crystal, space group, case, method, "relaxed d_1,2 (top layer = 1) [Å]", "relaxed d_2,3 (top layer = 1) [Å]", "relaxed d_3,4 (top layer = 1) [Å]"
cubic ScAl, Pm-3m, "suspended (111)-oriented film, 1.85 nm in thickness,, 19-layer slab, Al-terminated on both sides", r2SCAN meta-GGA, 0.768, 0.910, 1.110
CuAl2, I4/mcm, "free-standing 1.12 nm thick (101) film, 18 atomic layers, both faces Al-terminated and cut 0.34 Å above the next Cu layer, with 4.3 H atoms/nm² adsorbed in an ordered layer on the top face", r2SCAN meta-GGA, 0.138, 0.563, 1.072